Relaxed structures from a DFT study of C on As's site at the B core of the 90° Shockley partial in BAs (F-43m)

They can include metastable forms and reference structures, such as a clean host or a free molecule. Learned potentials proposed many of the starting structures, and made any amorphous part.

The defect in the dipole's cell (As287B288C, charge -1), relaxed in r2SCAN:
576
Lattice="16.5858 -16.6472 0.0114 18.557 16.6472 -0.0169 0 0 13.5337" pbc="T T T"
As 17.332 -14.204 0.023
B 19.244 -13.496 0.023
As 13.289 -11.439 0.016
As 19.162 -11.424 0.015
B 15.243 -10.735 0.017
B 21.08 -10.707 0.013
As 9.281 -8.674 0.017
As 15.207 -8.652 0.013
As 21.049 -8.654 0.009
B 17.167 -7.965 0.012
As 17.183 -5.888 0.012
As 22.993 -5.923 0.004
B 24.939 -5.268 0.021
B 7.258 -5.16 0.01
B 13.265 -5.164 0.008
B 19.148 -5.204 0.008
As 24.967 -3.217 0.029
As 7.194 -3.065 0.004
As 13.341 -3.074 0.01
As 19.226 -3.13 0.008
B 21.199 -2.452 0
B 3.211 -2.429 0.024
B 15.358 -2.409 0.009
As 15.571 -0.334 0.023
B 0.986 0.353 0.033
B 17.558 0.353 0.004
As 17.786 2.425 0.009
As 29.998 2.377 0.016
As 6.498 2.491 0.01
B 25.822 3.014 0.035
B 19.776 3.117 0.005
B 31.939 3.13 0.01
B 13.997 3.187 0.004
As 25.846 5.134 0.015
As 14 5.228 0.043
As 19.877 5.192 0.007
As 8.393 5.283 -0.007
B 27.839 5.849 0.004
B 15.967 5.899 0.025
B 21.863 5.874 0.008
As 10.278 7.912 0.036
As 16.035 7.954 0.01
As 21.9 7.961 0.006
B 12.185 8.636 0.022
B 17.979 8.653 0.004
B 23.871 8.657 0.01
As 12.181 10.668 0.032
As 17.968 10.724 0.002
As 23.858 10.756 0.003
B 14.099 11.368 -0.004
B 19.906 11.429 0.001
As 19.834 13.506 0.001
B 15.939 14.176 -0.007
B 26.907 -2.586 0.107
As 2.99 -0.338 0.065
B 6.748 0.401 0.082
As 12.049 2.633 0.056
B 11.608 0.64 0.326
B 10.405 5.842 0.264
As 27.212 -0.591 0.409
B 9.963 0.634 1.01
As 29.489 -0.558 1.544
As 9.373 2.625 1.53
B 10.281 -5.113 1.65
As 10.306 -2.991 1.591
B 7.37 5.956 1.642
As 14.41 -14.213 1.71
B 16.337 -13.5 1.713
As 16.243 -11.427 1.708
As 22.05 -11.399 1.693
B 12.258 -10.779 1.707
B 18.18 -10.731 1.706
As 12.238 -8.666 1.699
As 18.143 -8.66 1.703
As 23.944 -8.659 1.678
B 8.289 -7.958 1.709
B 14.214 -7.964 1.706
B 20.086 -7.965 1.7
B 25.887 -8.007 1.695
As 25.877 -5.985 1.705
As 14.231 -5.867 1.706
As 20.1 -5.901 1.7
As 8.291 -5.831 1.697
B 16.216 -5.191 1.705
B 22.05 -5.223 1.696
As 22.115 -3.156 1.697
As 4.242 -3.102 1.717
As 16.296 -3.11 1.708
B 29.701 -2.583 1.696
B 24.067 -2.498 1.714
B 6.197 -2.361 1.729
B 18.287 -2.427 1.7
B 12.387 -2.332 1.682
As 18.48 -0.353 1.691
As 24.238 -0.413 1.682
B 20.483 0.34 1.667
B 33.23 0.347 1.684
B 14.695 0.375 1.726
As 14.89 2.449 1.702
As 20.739 2.41 1.689
As 3.644 2.455 1.708
B 28.872 2.984 1.704
B 16.853 3.126 1.701
B 22.776 3.074 1.692
B 5.52 3.194 1.688
B 11.166 3.636 1.657
As 28.828 5.122 1.695
As 16.942 5.197 1.697
As 22.852 5.166 1.696
C 11.204 5.308 1.685
B 12.806 5.826 1.693
B 24.855 5.835 1.716
B 18.909 5.888 1.696
As 13.103 7.905 1.703
As 18.955 7.964 1.695
As 24.875 7.957 1.702
B 15.048 8.614 1.696
B 20.916 8.66 1.695
As 15.052 10.684 1.696
As 20.905 10.744 1.694
B 16.977 11.402 1.692
B 22.859 11.457 1.696
As 16.912 13.476 1.686
B 18.823 14.193 1.69
As 18.615 16.288 1.698
B 27.805 -5.323 1.754
As 27.8 -3.297 1.798
As 12.726 -0.256 1.77
B 3.965 0.376 1.769
As 26.737 2.313 1.775
As 6.035 -0.263 1.87
B 26.193 0.281 1.937
As 9.844 -0.209 3.024
B 10.407 5.854 3.085
B 8.355 3.283 3.24
B 9.407 -2.277 3.287
As 32.278 -0.385 3.343
B 23.303 0.301 3.345
B 30.235 0.309 3.316
As 12.002 2.558 3.326
As 13.984 5.206 3.349
As 8.403 5.296 3.266
As 10.279 7.922 3.34
As 17.336 -14.204 3.404
B 19.246 -13.492 3.407
As 13.284 -11.446 3.397
As 19.161 -11.426 3.399
B 15.241 -10.741 3.398
B 21.082 -10.724 3.389
As 9.279 -8.678 3.398
As 15.206 -8.658 3.395
As 21.047 -8.668 3.389
B 17.166 -7.968 3.394
B 22.979 -7.988 3.373
B 11.251 -7.947 3.386
As 17.184 -5.892 3.393
As 22.978 -5.949 3.385
As 11.258 -5.825 3.369
B 24.92 -5.325 3.388
B 19.147 -5.204 3.391
B 7.307 -5.104 3.398
B 13.253 -5.149 3.397
As 24.931 -3.306 3.397
As 30.639 -3.215 3.406
As 19.225 -3.132 3.389
As 7.296 -2.965 3.392
As 13.309 -3.05 3.405
B 3.194 -2.434 3.4
B 15.342 -2.401 3.403
B 21.189 -2.449 3.385
As 21.35 -0.373 3.371
As 2.971 -0.341 3.416
As 15.552 -0.328 3.439
B 0.994 0.355 3.391
B 11.78 0.447 3.428
B 17.563 0.354 3.408
As 17.791 2.426 3.391
As 23.712 2.361 3.413
As 29.967 2.384 3.377
As 6.479 2.558 3.389
B 13.963 3.149 3.391
B 19.784 3.114 3.385
B 31.927 3.119 3.378
As 25.841 5.129 3.433
As 19.881 5.193 3.384
B 27.838 5.841 3.395
B 15.957 5.885 3.366
B 21.87 5.877 3.386
As 16.028 7.944 3.381
As 21.908 7.97 3.385
B 12.189 8.634 3.391
B 17.973 8.647 3.384
B 23.886 8.674 3.389
As 12.187 10.66 3.418
As 17.963 10.719 3.383
As 23.884 10.787 3.384
B 14.096 11.377 3.394
B 19.9 11.423 3.383
As 19.825 13.499 3.38
B 15.936 14.178 3.376
B 26.827 -2.597 3.506
B 25.812 3.008 3.476
B 6.925 0.565 3.696
As 26.515 -0.595 3.809
B 8.57 0.568 4.406
As 24.226 -0.57 4.929
As 9.195 2.53 4.923
As 10.291 -2.992 5.038
B 33.221 0.346 5.047
As 11.177 5.233 4.985
B 7.42 5.947 5
As 14.395 -14.217 5.089
B 16.329 -13.506 5.095
As 16.238 -11.431 5.092
As 22.071 -11.392 5.076
B 12.283 -10.746 5.089
B 18.177 -10.736 5.09
As 18.139 -8.665 5.087
As 23.952 -8.665 5.056
As 12.253 -8.649 5.079
B 8.287 -7.963 5.09
B 14.223 -7.955 5.085
B 20.081 -7.975 5.081
B 25.896 -8.033 5.056
As 25.885 -5.988 5.08
As 14.239 -5.866 5.082
As 20.091 -5.915 5.082
As 8.289 -5.838 5.085
B 27.811 -5.313 5.119
B 16.222 -5.191 5.085
B 22.036 -5.247 5.076
B 10.274 -5.115 5.065
As 22.084 -3.197 5.077
As 4.221 -3.121 5.085
As 16.305 -3.114 5.085
B 24.025 -2.584 5.073
B 29.66 -2.511 5.086
B 6.156 -2.366 5.082
B 18.295 -2.426 5.082
B 12.336 -2.325 5.114
As 18.492 -0.351 5.091
As 29.479 -0.415 5.055
B 20.473 0.345 5.071
B 3.846 0.372 5.121
B 14.575 0.379 5.143
As 14.874 2.444 5.085
As 20.726 2.417 5.082
As 3.644 2.462 5.087
B 16.847 3.12 5.079
B 22.746 3.095 5.083
B 28.954 3.088 5.096
B 5.531 3.212 5.086
B 11.138 3.183 5.054
As 16.929 5.194 5.066
As 22.841 5.18 5.083
As 28.879 5.177 5.083
B 13.116 5.887 5.076
B 18.904 5.883 5.071
B 24.841 5.858 5.1
As 13.14 7.94 5.08
As 18.952 7.959 5.074
As 24.869 7.967 5.086
B 15.076 8.632 5.076
B 20.913 8.653 5.076
As 15.069 10.687 5.076
As 20.9 10.736 5.074
B 16.987 11.413 5.074
B 22.852 11.444 5.074
As 16.921 13.486 5.07
B 18.834 14.199 5.072
As 18.63 16.291 5.061
As 27.797 -3.282 5.158
As 5.799 -0.284 5.174
As 12.489 -0.229 5.23
As 26.986 2.347 5.165
B 27.529 0.305 5.325
As 8.677 -0.26 6.407
As 11.271 -5.847 6.75
B 9.135 -2.321 6.665
As 21.429 -0.382 6.729
As 32.356 -0.377 6.749
B 23.482 0.301 6.701
B 30.413 0.304 6.716
As 23.751 2.37 6.745
B 8.354 3.257 6.657
As 8.337 5.282 6.708
B 10.261 5.939 6.716
As 17.334 -14.203 6.789
B 19.248 -13.496 6.789
As 13.29 -11.439 6.784
As 19.17 -11.424 6.779
B 15.244 -10.735 6.785
B 21.094 -10.708 6.769
As 9.281 -8.674 6.783
As 15.207 -8.651 6.78
As 21.053 -8.655 6.772
B 11.256 -7.957 6.768
B 17.168 -7.965 6.78
B 22.991 -7.974 6.754
As 17.183 -5.888 6.779
As 22.995 -5.926 6.767
B 24.944 -5.282 6.777
B 7.255 -5.166 6.776
B 13.264 -5.164 6.772
B 19.149 -5.205 6.776
As 24.97 -3.225 6.792
As 30.641 -3.229 6.761
As 7.19 -3.073 6.769
As 13.34 -3.074 6.772
As 19.227 -3.13 6.776
B 21.2 -2.453 6.767
B 3.213 -2.428 6.791
B 15.357 -2.41 6.775
As 2.99 -0.337 6.832
As 15.57 -0.336 6.787
B 0.987 0.355 6.799
B 6.744 0.395 6.845
B 17.556 0.353 6.769
As 17.786 2.425 6.773
As 29.998 2.377 6.783
As 6.499 2.489 6.771
As 12.061 2.561 6.786
B 25.821 3.014 6.802
B 19.776 3.117 6.771
B 31.94 3.13 6.777
B 13.999 3.178 6.775
As 25.845 5.134 6.783
As 14.067 5.226 6.771
As 19.874 5.192 6.768
B 27.838 5.848 6.772
B 16.009 5.9 6.77
B 21.861 5.874 6.773
As 10.256 7.964 6.75
As 16.045 7.96 6.77
As 21.898 7.96 6.772
B 12.192 8.63 6.776
B 17.986 8.657 6.768
B 23.869 8.655 6.776
As 12.182 10.669 6.796
As 17.972 10.728 6.767
As 23.856 10.753 6.77
B 14.102 11.369 6.761
B 19.909 11.431 6.767
As 19.836 13.508 6.768
B 15.94 14.177 6.759
B 26.908 -2.588 6.874
B 11.605 0.579 7.063
As 27.211 -0.592 7.176
B 9.953 0.57 7.761
As 29.489 -0.559 8.311
As 9.331 2.545 8.293
As 23.941 -8.656 8.444
B 10.281 -5.117 8.416
As 10.304 -2.998 8.357
B 12.388 -2.344 8.449
As 24.239 -0.418 8.448
B 20.482 0.341 8.434
B 11.182 3.309 8.45
B 7.38 5.962 8.409
As 14.412 -14.212 8.477
B 16.339 -13.499 8.48
As 16.248 -11.426 8.475
As 22.056 -11.399 8.459
B 12.258 -10.778 8.474
B 18.189 -10.731 8.473
As 12.238 -8.665 8.466
As 18.147 -8.66 8.469
B 8.288 -7.96 8.476
B 14.214 -7.962 8.473
B 20.091 -7.968 8.467
B 25.885 -8.017 8.461
As 25.879 -5.989 8.471
As 14.23 -5.865 8.473
As 20.103 -5.903 8.467
As 8.289 -5.833 8.464
B 27.807 -5.327 8.52
B 16.216 -5.191 8.472
B 22.054 -5.227 8.463
As 22.116 -3.159 8.464
As 4.243 -3.101 8.485
As 16.295 -3.11 8.474
B 29.702 -2.585 8.463
B 24.07 -2.507 8.48
B 6.199 -2.362 8.497
B 18.286 -2.426 8.466
As 18.479 -0.352 8.457
As 12.728 -0.274 8.534
B 33.231 0.348 8.451
B 3.967 0.377 8.536
B 14.695 0.368 8.492
As 26.737 2.312 8.542
As 14.896 2.443 8.468
As 20.738 2.411 8.456
As 3.647 2.456 8.474
B 28.872 2.984 8.471
B 16.859 3.126 8.467
B 22.775 3.074 8.458
B 5.526 3.193 8.455
As 28.828 5.122 8.462
As 16.956 5.197 8.463
As 22.848 5.166 8.463
As 11.206 5.308 8.459
B 24.853 5.834 8.483
B 13.141 5.931 8.463
B 18.918 5.889 8.463
As 13.156 7.966 8.471
As 18.958 7.965 8.462
As 24.873 7.956 8.469
B 15.086 8.653 8.463
B 20.917 8.661 8.462
As 15.07 10.707 8.463
As 20.906 10.745 8.461
B 16.99 11.416 8.459
B 22.86 11.457 8.462
As 16.918 13.484 8.453
B 18.828 14.199 8.457
As 18.618 16.291 8.465
As 27.8 -3.299 8.564
As 6.036 -0.263 8.637
B 26.194 0.28 8.704
As 9.848 -0.228 9.799
B 8.357 3.279 10.019
B 22.983 -7.99 10.147
As 11.257 -5.825 10.137
B 9.407 -2.289 10.059
As 21.35 -0.373 10.137
As 32.278 -0.384 10.11
B 23.304 0.3 10.11
B 30.235 0.309 10.083
As 29.967 2.384 10.143
As 12.025 2.49 10.139
B 31.928 3.119 10.144
As 8.345 5.299 10.088
As 19.827 13.502 10.147
B 15.937 14.179 10.143
As 17.338 -14.202 10.171
B 19.249 -13.491 10.174
As 13.285 -11.446 10.163
As 19.169 -11.426 10.169
B 15.242 -10.741 10.163
B 21.096 -10.725 10.166
As 9.279 -8.678 10.165
As 15.207 -8.657 10.162
As 21.05 -8.67 10.159
B 17.168 -7.969 10.161
B 11.25 -7.947 10.154
As 22.981 -5.952 10.155
As 17.184 -5.892 10.16
B 24.925 -5.337 10.165
B 19.148 -5.205 10.157
B 7.307 -5.105 10.165
B 13.253 -5.149 10.167
As 24.934 -3.314 10.168
As 30.64 -3.213 10.174
As 19.225 -3.133 10.155
As 7.297 -2.968 10.16
As 13.308 -3.049 10.177
B 3.196 -2.432 10.168
B 15.341 -2.402 10.171
B 21.19 -2.45 10.151
As 2.974 -0.34 10.184
As 15.552 -0.329 10.207
B 0.996 0.357 10.159
B 11.792 0.407 10.21
B 17.563 0.354 10.176
As 17.792 2.427 10.16
As 23.712 2.361 10.179
As 6.477 2.559 10.163
B 25.811 3.007 10.243
B 13.975 3.143 10.156
B 19.785 3.115 10.152
As 25.839 5.128 10.2
As 14.055 5.208 10.156
As 19.879 5.194 10.156
B 27.837 5.841 10.162
B 16.002 5.887 10.155
B 21.868 5.877 10.155
B 10.261 5.962 10.176
As 10.256 7.981 10.162
As 16.04 7.951 10.155
As 21.907 7.97 10.153
B 12.196 8.631 10.17
B 17.982 8.652 10.154
B 23.885 8.674 10.157
As 12.189 10.663 10.189
As 17.968 10.724 10.151
As 23.884 10.787 10.151
B 14.1 11.379 10.163
B 19.904 11.426 10.151
B 26.828 -2.599 10.273
B 6.93 0.565 10.466
As 26.514 -0.596 10.576
B 8.575 0.568 11.177
As 24.226 -0.57 11.695
As 9.196 2.532 11.701
As 23.951 -8.663 11.839
As 12.253 -8.649 11.846
B 20.081 -7.975 11.85
As 20.091 -5.915 11.849
B 22.036 -5.247 11.844
B 10.275 -5.114 11.835
As 22.084 -3.197 11.844
As 10.292 -2.99 11.812
B 24.025 -2.584 11.84
B 18.295 -2.426 11.849
As 29.479 -0.415 11.822
B 20.473 0.345 11.838
B 33.221 0.346 11.814
As 20.727 2.417 11.849
B 16.85 3.121 11.85
B 22.746 3.095 11.85
B 11.14 3.184 11.827
As 28.879 5.176 11.849
B 7.418 5.949 11.824
B 13.118 5.889 11.848
As 18.953 7.96 11.847
B 15.076 8.632 11.847
B 20.914 8.654 11.846
As 15.069 10.687 11.846
As 20.9 10.737 11.842
B 16.987 11.413 11.842
B 22.853 11.445 11.842
As 16.921 13.486 11.837
B 18.834 14.199 11.839
As 18.631 16.291 11.827
As 14.395 -14.216 11.856
B 16.329 -13.506 11.861
As 16.238 -11.431 11.858
As 22.07 -11.392 11.872
B 12.283 -10.746 11.855
B 18.177 -10.736 11.857
As 18.139 -8.665 11.854
B 8.287 -7.962 11.858
B 14.223 -7.955 11.852
B 25.895 -8.029 11.882
As 25.885 -5.986 11.877
As 14.239 -5.866 11.851
As 8.29 -5.838 11.853
B 27.81 -5.312 11.892
B 16.222 -5.191 11.851
As 27.797 -3.281 11.926
As 4.223 -3.12 11.853
As 16.305 -3.114 11.853
B 29.66 -2.51 11.854
B 6.158 -2.364 11.851
B 12.337 -2.323 11.894
As 18.492 -0.351 11.858
As 5.805 -0.282 11.944
B 3.849 0.373 11.889
B 14.577 0.381 11.912
As 26.986 2.347 11.931
As 14.877 2.445 11.86
As 3.643 2.462 11.856
B 28.953 3.088 11.862
B 5.529 3.212 11.862
As 11.178 5.235 11.904
As 16.93 5.195 11.86
As 22.842 5.18 11.851
B 18.904 5.884 11.852
B 24.841 5.858 11.867
As 13.141 7.941 11.86
As 24.869 7.967 11.853
As 12.494 -0.224 12.021
B 27.529 0.304 12.092
As 8.691 -0.234 13.19
B 9.141 -2.305 13.44
B 8.344 3.263 13.436
B 11.256 -7.957 13.535
B 22.987 -7.971 13.529
As 11.272 -5.847 13.518
As 30.641 -3.23 13.53
As 21.429 -0.381 13.495
As 32.355 -0.378 13.516
B 23.482 0.302 13.467
B 30.413 0.305 13.483
As 23.751 2.37 13.511
